CSi4Sn3 (R3m, rhombohedral), pressurized to 3 GPa / TPSS / mean density of states in a window of roughly ±0.2 eV centred on EF: 0.180 states/eV per atom
Mg4Sn3 (Immm, orthorhombic) / DFT-r2SCAN (remark: doubtful: the k-mesh, or the interpolation on it, may be too coarse) / a-axis length: 3.271 Å / b-axis lattice constant: 4.333 Å / lattice constant c: 22.99 Å / shortest Mg nearest-neighbour distance: 3.079 Å / distance from Mg to its farthest first-shell neighbor: 3.340 Å
Cd2Mg2S3Se (Cmm2, orthorhombic) / DFT-HSE06 / theoretical bandgap energy: 2.9 eV
Cd5MgS4Te2 (P3m1, trigonal) / BEEF-vdW / formation enthalpy: -0.7 eV/atom